Simulation summary

Calculations on VFeCoRh (space group Pmmm) with DFT-PBEsol yield a net spin moment of 0.3 μB per atom.
With r2SCAN+SOC, we obtain for La<sub>2</sub>Cu<sub>2</sub>O<sub>5</sub> (space group Pbam) (+0.8% (100) biaxial strain) a DOS near E<sub>F</sub> (about ±0.4 eV) of 0.237 states/eV per atom.
With DFT (r2SCAN), we obtain for HfZrIr<sub>2</sub>Co<sub>2</sub>In<sub>2</sub> (space group P-4m2) a compression modulus of 176 GPa.
Calculations on KRuO<sub>3</sub> (space group Pm-3m) with SG4 yield a compression modulus of 184 GPa.